DFT results

| compound | space group | case | method | remark | result |
|---|---|---|---|---|---|
| corundum (aluminium oxide) | - | (C_O–Ca_Al) defect complex, lowest-energy configuration for each charge state | HSE | not checked against measurements | ΔV_rel (q = +1, EF = EV) 18.5 Å3; defect relaxation volume in charge state +1 at EF = E_CBM 26.7 Å3; strain derivative of the defect formation energy, dE_f/dε, for biaxial tension in the (001) plane, q = +1, EF at the VBM -260 meV/%; minimum ∂E_form/∂ε over orientations, uniaxial tension along [100] with lateral relaxation, charge state +1, Fermi level at Ev -125 meV/%; strain coefficient of the formation energy (tension positive) for uniaxial loading along [100] with free lateral relaxation, most positive over orientations, charge +1, Fermi level at EV -71 meV/% |
| Si | Fd-3m | interstitial Co at the 90° Shockley partial, Burgers vector 1/6⟨112⟩, line along ⟨110⟩, glide plane (111), core structure: glide set, with the single-period reconstruction, one defect per 15.4 Å of line | HSE06 on r²SCAN geometries | the same calculation in r2SCAN missed its lab check; the clean core has a lower form, which was corrected for | defect–dislocation interaction energy, attraction counted as positive, Fermi energy 0.1 eV above the valence band edge 0.09 eV; defect–dislocation interaction energy, attraction counted as positive, Fermi energy 0.98 eV above the valence band edge 0.52 eV |
| silanol-terminated SiO₂ (α-cristobalite, (101) face) with 4.9 single ≡Si–OH sites per nm² | - | O atom (in C9H17N2O3Ti; bonded to O and C; accepting an H bond from O) of the adsorbed product of the step O-Ti(C5H5)(NMe2)2* + O3 → O-Ti(NMe2)2(C5H5O3)* (earlier: TiCp(NMe2)3 binds at O-H and loses NMe2 as HNMe2), adsorbed at an areal density of 0.61/nm² | PBEsol ΔSCF on r²SCAN+rVV10 geometries | not checked against measurements; the product may have lower forms; less sure, as electrons probably drifted into a level that the hole pulls down | chemical shift ΔEb of the oxygen 1s binding energy relative to oxygen bonded to oxygen in O₃ vapour -2.18 eV |
| the reaction Ni(dmap)2* → Ni(dmap)* + dmap* on Ni/Si-terminated NiSi(111) precovered with 1.3 dmap per nm² | - | 1.54 nm² cell, dmap: 1-dimethylamino-2-propoxide | optB88-vdW//rev-vdW-DF2 | the same calculation in rev-vdW-DF2 missed its lab check on clean surfaces' barriers; an earlier saddle may be higher | ETS − EIS, with the adsorbed reactant as initial state 0.41 eV; transition-state energy relative to the gas-phase reactant -4.27 eV; transition-state destabilization relative to the clean surface, both energies referenced to the gas (positive = less stable) 0.36 eV |
| single layer SiGeS₂ of SnS type (upper: Si and S, lower: Ge and S) | - | diagonal-polar structure, own optimized cell | DFT-LDA | not checked against measurements; the gap closes away from the polar form, so it's sensitive to the k-mesh | energy measured from that of the polar phase 54.98 meV per 4-atom cell |
| amorphous phase of In-Ga-Zn-O with 5:1:3 cation stoichiometry | - | Zn atom (bonded to 4 O; 3.37 Å from the defect) at an O vacancy with one H 2.5 Å away (charge -1; as H on metal; the missing O was bonded to 3 In and 1 Zn; the metals nearest to the vacant site are In at 1.6 Å, In at 1.8 Å, Zn at 2.7 Å, In at 2.7 Å and In at 3.3 Å) | HSE06 on r²SCAN geometries | such values missed their lab check; a learned potential made the glass; metals trap two of the electrons, and in HSE06 such forms are almost never as stable as charge +1 | electric quadrupole interaction constant C_Q(⁶⁷Zn) -6.7 MHz |
| OH-terminated amorphous InGaZnO₄ (6.9 OH nm⁻²) | - | band of the Ga-O stretch of OH bonded to Ga (the lower in wavenumber of 2 such; one mode per cell) at the reacting site before the step O-ZrCl3* + H2O → O-ZrCl2(OH)* + HCl (earlier: ZrCl4 binds at O-H and loses Cl as HCl), 1.2 nm² supercell | r²SCAN+rVV10 | not checked against measurements; one small patch, and a learned potential made the glass; other bonds also changed, which the equation doesn't show | absolute IR intensity A per cell (E-field perpendicular to the surface) 13 km/mol |
| Mo(110), with half a layer of O in threefold hollows (2×1) | - | O atom (in C11H19O2; bonded to C, and to 2 Mo of the surface; one of 2 alike) of reacted 2,2,6,6-tetramethyl-3,5-heptanedione (enol) (split into C11H19O2 (on Mo) and H (on O)), coverage 0.55 per nm² | r²SCAN ΔSCF on r²SCAN+rVV10 geometries | its lab check passed, but had no case like this; other products may be lower | binding energy of the O 1s photoemission line (zero at the Fermi level, calibrated using one measured line) 532.17 eV |
| baddeleyite (zirconium oxide) | - | (Ge_Zr–Ge_Zr) defect complex, charge +1, spin 1/2, about Ci symmetry, nucleus: Zr with 7 O at 2.04 to 2.29 Å, 4.81 Å from the atom with the most spin, mean of 2 alike | DD-PBE0 on HSE06 geometries | the isotropic part lacks core polarization | Zr-91 spin-dipolar hyperfine constant A_dip (A∥ = A_iso + 2A_dip) -0.02 MHz |
| near-interface Ga dangling bond backed by three N, SiO₂ on the polar faces of GaN | - | 0.7 Å into the GaN from interface 1, the Ga face, (0001), of GaN against SiO2, total charge 0, reaction: among the atoms of Ga-H + H′2, a step that breaks Ga-O, Ga-H and H-H and forms Ga-H and H-H | r²SCAN | one path at one site in one model; a more direct path may be much lower; not checked against measurements | transition-state energy ETS referenced to the isolated neutral passivated dangling bond and H₂(g) 0.83 eV |
| AlInP₂ | P-4m2 | I_P | DD-RSH-CAM | - | most positive stable charge state 2 e; lowest stable charge state 0.00 e |
| molybdenum monocarbide | P-6m2 | magnesium interstitial migration | r²SCAN | not checked against measurements | barrier to migration parallel to the (001) plane 1.78 eV; Em (3D), upper bound 3.68 eV; solution energy at the highest saddle point, relative to bulk Mg 9.71 eV |